First-principles data

Q: What does r2SCAN meta-GGA give for LaNb7O19 (P-6c2)?
A: The ΔHf is -3.0 eV atom⁻¹.

Q: What does r2SCAN+rVV10 give for triclinic ordered Mg₀.₆Cd₀.₄BeTe₂ (No. 1)?
A: The ΔHf is -0.6 eV atom⁻¹.

Task: estimate the r2SCAN+rVV10 result for orthorhombic Li₃NaSe₃TeTi (No. 62) (NSP calculation).
Answer: ΔHf -1.3 eV atom⁻¹

Q: What does r2SCAN meta-GGA give for PaTc3B2 (P6/mmm)?
A: The ΔHf is -0.4 eV atom⁻¹.

Q: What does r2SCANh give for rhombohedral Ge₅₁Pb (No. 146)?
A: The ΔHf is 0.1 eV atom⁻¹.

Q: What does rev-vdW-DF2 give for monoclinic F₈Sb₂Zn (No. 12)?
A: The ΔHf is -2.4 eV atom⁻¹.

Task: estimate the r2SCAN+rVV10 result for rhombohedral Ba₃Cu₃NaP₃ (No. 160).
Answer: ΔHf -0.7 eV atom⁻¹

Task: estimate the r2SCANh result for triclinic Ag₁₆B₁₅NO₃₂ (No. 1).
Answer: ΔHf -1.5 eV atom⁻¹

Task: estimate the r2SCANh result for tetragonal AuGa₂₄In₇P₃₂ (No. 111).
Answer: ΔHf -0.5 eV atom⁻¹

Task: estimate the r2SCAN meta-GGA result for tetragonal Ba₃Cs₂Mo₃O₂₀Re₂ (No. 122).
Answer: ΔHf -2.5 eV atom⁻¹

Task: estimate the DFT (PBEsol) result for trigonal Au₄N₂Ti₃ (No. 164).
Answer: ΔHf -1.0 eV atom⁻¹

Q: What does r2SCAN meta-GGA give for triclinic Cd₆Cs₄S₉ (No. 2)?
A: The ΔHf is -1.0 eV atom⁻¹.